{"formula": "LiInO2", "sg": "P4/nmm", "case": "-1.5% isotropic strain within the (001) plane", "xc": "PBE+D3(BJ)", "mean atomic volume [Å³/atom]": 11.3}
{"formula": "CuInIr4O8", "sg": "F-43m", "case": "+2.4% uniaxial strain parallel to [110]", "xc": "PBE", "ρ_calc [g/cc]": 10.08, "average distance from each atom to its closest neighbor [Å]": 2.098, "shortest Ir nearest-neighbour distance [Å]": 2.075, "maximum first-shell Ir–neighbour separation r_max [Å]": 2.103, "average lateral strain [%]": -0.939}
{"formula": "α-GeTe", "sg": "R3m", "xc": "RPBE", "lowest Γ-point phonon frequency excluding acoustic modes (imaginary reported as negative) [cm⁻¹]": 102.2}
{"formula": "rock-salt GeC", "sg": "Fm-3m", "case": "+3% biaxial strain in the (001) plane", "xc": "LAK", "mean atomic volume [Å³/atom]": 10.8}
{"formula": "ScBN2", "sg": "R32", "xc": "rev-vdW-DF2", "ρ_calc [g/cc]": 3.042, "average distance from each atom to its closest neighbor [Å]": 1.611, "cell length a [Å]": 4.991, "lattice parameter c [Å]": 19.08, "mean distance d_avg of the 3 nearest atoms from the Sc site [Å]": 2.029}
{"formula": "PdTe2", "sg": "P-3m1", "case": "-1% uniaxial strain parallel to [1-100]", "xc": "MACE-MPA-0 (machine-learned potential)", "lowest Γ-point phonon frequency excluding acoustic modes (imaginary reported as negative) [cm⁻¹]": 64.11}
{"formula": "Ti2TaMoAl12", "sg": "P4/mmm", "xc": "r2SCAN", "mean atomic volume [Å³/atom]": 15.4}
{"formula": "TiWRu2", "sg": "P4/mmm", "xc": "PBE", "cell length a [Å]": 2.985, "lattice parameter c [Å]": 6.633, "ρ_calc [g/cc]": 12.19, "average distance from each atom to its closest neighbor [Å]": 2.652}